- Ag3 W1 (Pmmm): r²SCAN (remark: without LO-TO splitting) highest Γ-point phonon frequency 179 cm^-1
- ordered AlAs$_{0.6}$Sb$_{0.4}$ (I$\bar{4}$m2): PET-OMAD-S+D3(BJ) (machine-learned potential) (remark: without LO-TO splitting) highest Γ-point phonon frequency 373 cm^-1
- elpasolite Cs$_2$KCuF$_6$: HSEsol (remark: without LO-TO splitting) highest Γ-point phonon frequency 515 cm^-1
- Ba2 Sr1 Zn1 (P4/mmm): PET-MAD-S 1.6 (machine-learned potential) (remark: without LO-TO splitting) highest Γ-point phonon frequency 99 cm^-1
- Co1 Mo1 (P4/mmm), (001) biaxial strain, ε = -1%: LDA (remark: without LO-TO splitting) highest Γ-point phonon frequency 246 cm^-1
- ordered SrRu$_2$SiAs$_{0.5}$P$_{0.5}$ (Amm2), -3% strain along [010], no Poisson relaxation: PBEsol (remark: without LO-TO splitting) highest Γ-point phonon frequency 407 cm^-1
- Hf3 Se1 Te5 (R3): rVV10 (remark: without LO-TO splitting) highest Γ-point phonon frequency 181 cm^-1
- ordered Sn$_{0.875}$Ge$_{0.125}$AsSe (P2), P = 1 GPa: r²SCAN+D3(BJ) (remark: without LO-TO splitting) highest Γ-point phonon frequency 290 cm^-1
- Au1 Sn2 (R$\bar{3}$m), [11$\bar{2}$0], [0001] shear strain component = +0.75%: PET-OMat-S (machine-learned potential) (remark: doubtful: this method may have relaxed the cell to another structure than the given one; without LO-TO splitting) highest Γ-point phonon frequency 95 cm^-1
- KLiCdSe2 (P3m1): PET-MAD-S 1.6 (machine-learned potential) (remark: without LO-TO splitting) highest Γ-point phonon frequency 304 cm^-1
- Ta4RhAu3 (I4/mmm): SevenNet-0 (machine-learned potential) (remark: doubtful: it relaxed to a cell whose proportions differ from the given one's by over 8%; without LO-TO splitting) highest Γ-point phonon frequency 147 cm^-1
- Al4 La1 Ti5 (P4/mmm): PET-OMat-S (machine-learned potential) (remark: without LO-TO splitting) highest Γ-point phonon frequency 305 cm^-1
- CaSnWO6 (P312): PBEsol (remark: without LO-TO splitting) highest Γ-point phonon frequency 764 cm^-1
- Mo2 Pt1 Ti1 (Ama2): EAM (force field) (remark: without LO-TO splitting) highest Γ-point phonon frequency 398 cm^-1
- Na1 O2 Ta1 (P6$_3$/mmc): PBEsol (remark: without LO-TO splitting) highest Γ-point phonon frequency 660 cm^-1
- NaLiCuPS4 (I-4), +1.6% biaxial strain in the (001) plane, other dimensions held: PBEsol (remark: without LO-TO splitting) highest Γ-point phonon frequency 505 cm^-1